Calculated properties

Zr4ZnC2S (P-6m2); DFT-r2SCAN; reflectance at a wavelength of 450 nm 42 %; reflectance at a wavelength of 550 nm 38 %; reflectance at a wavelength of 633 nm 44 %; reflectance at a wavelength of 650 nm 45 %
La2VAgN (P4/mmm); DFT-r2SCAN; reflectance at a wavelength of 450 nm 45 %; reflectance at a wavelength of 550 nm 50 %; reflectance at a wavelength of 633 nm 52 %; reflectance at a wavelength of 650 nm 51 %
Mg2SnN (P63/mmc); DFT-r2SCAN; reflectance at a wavelength of 450 nm 59 %; reflectance at a wavelength of 550 nm 59 %; reflectance at a wavelength of 633 nm 63 %; reflectance at a wavelength of 650 nm 63 %
ScTa4C5 (R-3m); DFT-r2SCAN; reflectance at a wavelength of 450 nm 35 %; reflectance at a wavelength of 550 nm 34 %; reflectance at a wavelength of 633 nm 45 %; reflectance at a wavelength of 650 nm 47 %
intermetallic NbCo5 (F-43m); DFT-r2SCAN; reflectance at a wavelength of 450 nm 55 %; reflectance at a wavelength of 550 nm 56 %; reflectance at a wavelength of 633 nm 58 %; reflectance at a wavelength of 650 nm 59 %
silver manganese sulfide AgMn2S4 (Fd-3m); DFT-r2SCAN; reflectance at a wavelength of 450 nm 33 %; reflectance at a wavelength of 550 nm 31 %; reflectance at a wavelength of 633 nm 30 %; reflectance at a wavelength of 650 nm 31 %
intermetallic Fe3Co4Ir (P4/mmm); DFT-r2SCAN; reflectance at a wavelength of 450 nm 52 %; reflectance at a wavelength of 550 nm 55 %; reflectance at a wavelength of 633 nm 58 %; reflectance at a wavelength of 650 nm 59 %
intermetallic Sc3Hf4Zr (Pmm2); DFT-r2SCAN; reflectance at a wavelength of 450 nm 53 %; reflectance at a wavelength of 550 nm 53 %; reflectance at a wavelength of 633 nm 52 %; reflectance at a wavelength of 650 nm 52 %